We ran HISS on Ti2PS2 [R-3m] and found that its calculated band-gap energy is 0.00 eV.
We ran hybrid DFT (HSE06) on the C2 Ta1 Zr1 (010) surface [Pmmn] (slab thickness = 4.6 Å) and found that its calculated band-gap energy is 0.00 eV.
We ran hybrid DFT (HSE06) on the Mo2 Pt1 Ti3 (110) surface [P4/mmm] (slab thickness = 4.4 Å) and found that its calculated band-gap energy is 0.00 eV.
We ran WC on Cu2ZnGeS4 [Fmm2] and found that its calculated band-gap energy is 0.40 eV. When Cu2ZnGeS4 (phase not stated) is measured, the band gap is 2.15 eV.